| compound | system | functional | remark | result |
|---|---|---|---|---|
| amorphous InGaZnO4 of low density (5.53 g/cm³) | In atom (bonded to 6 O; 3.66 Å from the defect) at interstitial H (charge -1; as H on metal; nearest metals Ga at 1.6 Å, Zn at 2.0 Å, Ga at 2.6 Å, Zn at 3.1 Å and In at 3.2 Å) | r2SCAN | such values missed their lab check, which had only other elements; a learned potential made the glass; usually not the lowest form at this charge | C_Q (e²qQ/h) of ¹¹⁵In -170 MHz; asymmetry ηQ of the quadrupole coupling tensor 0.58 |
| In-Ga-Zn oxide (amorphous, 3:1:2 metal atomic ratio) | In atom (bonded to 5 O at 2.07 to 2.16 Å), pristine, quenched model 3 | r2SCAN | such values missed their lab check, which had only other elements; a learned potential made the glass | C_Q (e²qQ/h) of ¹¹⁵In 166 MHz; asymmetry ηQ of the quadrupole coupling tensor 0.17 |
| In-Ga-Zn oxide (amorphous, 4:2:3 metal atomic ratio) | In atom (bonded to 6 O at 2.04 to 2.49 Å), pristine, quenched model 1 | r2SCAN | such values missed their lab check, which had only other elements; a learned potential made the glass | C_Q (e²qQ/h) of ¹¹⁵In -212 MHz; asymmetry ηQ of the quadrupole coupling tensor 0.04 |
| In2O3 in the amorphous phase | In atom (bonded to 5 O; to 6 O without the defect; 2.50 Å from the defect) at interstitial H (charge -1; as H on metal; nearest metals In at 1.8 Å, In at 2.3 Å, In at 2.5 Å, In at 2.5 Å and In at 3.2 Å) | HSE06 on r2SCAN geometries | such values missed their lab check, which had only other elements; a learned potential made the glass; usually not the lowest form at this charge | C_Q (e²qQ/h) of ¹¹⁵In -202 MHz |
| amorphous In-Ga-Zn oxide (In:Ga:Zn = 5:1:3) | In atom (neighbours O at 2.06, 2.15, 2.18 and 2.26 Å; H at 1.94 Å; nearest metal Ga at 2.95 Å; 1.94 Å from the defect) at an O vacancy holding two H (charge 0; as two H on metals; the missing O was bonded to 2 In and 1 Zn; nearest metals In at 2.1 Å, In at 2.1 Å, Zn at 2.2 Å, In at 3.2 Å and Zn at 3.2 Å) | HSE06 on r2SCAN geometries | such values missed their lab check, which had only other elements; a learned potential made the glass | C_Q (e²qQ/h) of ¹¹⁵In -211 MHz; asymmetry ηQ of the quadrupole coupling tensor 0.73 |
| a-In-Zn-O (cation ratio In:Zn = 2:1) | In atom (bonded to 5 O at 2.04 to 2.24 Å) (the higher in coupling of 2 such), pristine, quenched model 2 | r2SCAN with semicore states | such values missed their lab check, which had only other elements; a learned potential made the glass | C_Q (e²qQ/h) of ¹¹⁵In 186 MHz |